First-principles data

* Nb4CN2 [I-4m2], (100) surface, 4.4 Å film: r²SCAN+SOC density of states within about 0.2 eV of the Fermi level 0.551 states/eV per atom
* aluminum tantalate (AlTaO₄) [I4₁md, No. 109], (110) surface plane, film thickness 6.9 Å: HSE06@PBE electron affinity 3.87 eV